DFT results

When the MoSeTe/PtTeSe vdW heterojunction is calculated with r2SCAN+rVV10 with HSE06 band edges, the E_c(MoSeTe) - E_c(PtTeSe) is 0.891 eV.